DFT results

crystal	space group	case	method	remark	result
Nb3Ru7Ir2	P-4m2	neutral Ru vacancy (site 4 of 4), 48-atom cell, from the pure elements	HSE06	doubtful: it includes the strain energy of another functional's geometry	defect formation energy 2.67 eV
Ti3Ni3Ge2Si	P-62m	-	r²SCAN	-	energy of formation -0.73 eV per atom
monoclinic CsPdBr<sub>3</sub>	C2/c	(110) surface plane, 12.7 Å thick film	HSE06	-	computed band gap 2.41 eV
Zn3CuSn3SiP8	C2	-	PET-MAD-S 1.6 (machine-learned potential)	-	volume 21.3 Å³ per atom
In2AsSb	Pm	P substituting for Sb (site 3 of 3), 1 in 6	LDA	doubtful: it includes the strain energy of another functional's geometry	substitution energy -0.19 eV
ZrCu7Al5	C2	-	LAK	-	density of states within about 0.4 eV of the Fermi level 0.267 states/eV per atom
perovskite LuGaO<sub>3</sub>	Pnma	(001) surface plane, 10.3 Å thick film	TM	-	ionization potential 6.22 eV
AuSn<sub>4</sub>	-	(001) slab, about 10 Å thick, with indium in place of the outermost tin	r²SCAN	-	computed band gap 0.00 eV
barium hexafluoronickelate(IV)	-	(11-20) slab, about 11 Å thick, with chlorine in place of the outermost fluorine	optB88-vdW	-	work function 5.86 eV
trigonal Ni<sub>2</sub>AuIn<sub>2</sub>	P3m1	V<sub>Ni</sub><sup>0</sup> (next to 4 Au, 4 In and 3 Ni), 30 atoms per supercell	r²SCAN+rVV10	-	density of states within about 0.4 eV of the Fermi level 0.543 states/eV per atom
tetragonal BaPbCl<sub>4</sub>	P4/mmm	-	PET-OMat-S (machine-learned potential)	-	lowest optical phonon at the zone centre (negative if imaginary) 10.33 cm⁻¹
orthorhombic Ti<sub>3</sub>MoGa<sub>2</sub>	Cmmm	-	PET-OMAD-S (machine-learned potential)	-	energy of formation -0.45 eV per atom
tetragonal WMo<sub>2</sub>Al	P4<sub>2</sub>/mmc	Mn<sub>W</sub>, substitution level 1/8	HSE06	doubtful: a missing or small moment may come from starting with too little spin, or none	substitution energy 2.27 eV
MgMoF6	C2/m	S substituting for F (site 1 of 2), 1 in 24	vdW-DF-C09	doubtful: it includes the strain energy of another functional's geometry	substitution energy 3.59 eV
monoclinic Sr<sub>8</sub>RhAu<sub>2</sub>	C2/m	(110) surface plane, 7.6 Å thick film	r²SCAN+SOC	-	density of states within about 0.2 eV of the Fermi level 0.601 states/eV per atom
Co6Hf2ZrSi6	C2/m	neutral Hf vacancy, 30-atom cell	r²SCAN	-	mean outward shift of the defect site's first shell of neighbours -0.002 Å; largest shift of a host atom 0.079 Å